Simulation summary

an As dangling bond (backed by one Al, one Ga and one In) near the interface of Al2O3 on As-terminated In0.5Ga0.5As(001), 1.0 Å into the In0.5Ga0.5As from interface 2, the lower As-terminated (001) face of In0.5Ga0.5As against Al2O3, total charge 0, reaction: As-H + H2O → As-OH + H2
functional: DFT (r2SCAN)
remark: one path at one site in one model; an end point may not be fully relaxed; the end is hardly a minimum; not checked against measurements
E_final − [E(isolated neutral passivated site) + E(H₂O, gas)]: 0.92 eV

a Ga dangling bond (backed by three N) near the interface of SiO2 on the polar faces of GaN, 0.7 Å into the GaN from interface 1, the Ga face, (0001), of GaN against SiO2, total charge 0, reaction: Ga-H + H2O → Ga-OH + H2
functional: HISS
remark: one path at one site in one model; an end point may not be fully relaxed; the path dips below its end; not checked against measurements
E_final − [E(isolated neutral passivated site) + E(H₂O, gas)]: 0.60 eV

near-interface Si dangling bond (back bonds: 2 Si, 1 O) in a HfO₂/SiO₂/Si(001) stack, 0.6 Å into the Si from interface 1, the upper (001) face of Si against SiO2, total charge 0, reaction: Si-H + H2O → Si-OH + H2
functional: r²SCAN+rVV10
remark: one path at one site in one model; the products have a lower arrangement; not checked against measurements
E_final − [E(isolated neutral passivated site) + E(H₂O, gas)]: -0.01 eV